When gaseous Si(nPr)(OMe)3 (name: trimethoxy(propyl)silane) is calculated with ωB97M-V//ωB97X-D3(BJ), the ΔE_relax (cation, neutral geometry → cation geometry) is -0.96 eV. When rutile TiO2 with 1 Mg for Ti and 2 interstitial H in 8 formula units (lowest arrangement found, stress-free, space group Cm, the ideal rutile cell's axes a ≤ b) is calculated with r²SCAN+rVV10 (remark: this method missed its lab check; undoped rutile TiO2 comes out much too soft), the a-axis soft-mode frequency is 229 cm-1, the ω_soft (E ∥ b) is 243 cm-1, the frequency of the c-polarised soft phonon is 112 cm-1, the Δε_soft/ε_ion along a is 0.45, the fractional soft-mode contribution to ε_ion along b is 0.56 and the soft-mode fraction of the ionic dielectric tensor component ε_ion,cc is 0.41. When an O atom (neighbours Ga at 1.85 Å (which has 4 O), Zn at 2.02 Å (4 O), In at 2.23 Å (4 O), In at 2.34 Å (6 O); 2.58 Å from the defect) at an O vacancy (charge +1; the missing O was bonded to 1 In, 1 Ga and 1 Zn; nearest metals In at 2.1 Å, Zn at 2.2 Å, Ga at 2.5 Å, Zn at 3.4 Å and Zn at 3.5 Å) in amorphous In-Ga-Zn-O (In:Ga:Zn = 2:1:2) is calculated with DFT-r2SCAN (remark: not checked against measurements; a learned potential made the glass; it may ionize in a larger cell; this form is never the stable one in HSE06), the ¹⁷O Fermi contact term is -50.4 MHz, the smallest-magnitude ¹⁷O A-tensor principal component is -40.4 MHz, the ¹⁷O HFC tensor principal value of intermediate magnitude is -40.5 MHz and the ¹⁷O hyperfine principal value (largest in magnitude) is -70.1 MHz. We ran ωB97M-V//ωB97X-D3(BJ) on the gas-phase dissociative ionization e⁻ + IrCp(CO)(OH2) → Ir(CO)(OH2)⁺ + Cp + 2 e⁻ (remark: not checked against measurements) and found that its thermodynamic threshold (T = 0 K) is 10.39 eV.